First-principles data

We ran ab initio molecular dynamics (r²SCAN, at a learned potential's melting point) on ZrMoN (P4/nmm, tetragonal) (temperature: melting, phases: both) (remark: with its light atoms made heavier) and found that its liquid-phase diffusion constant ⟨D⟩ averaged over all atoms at the computed melting point, from DFT-MD is 3.1 10⁻⁵ cm²/s.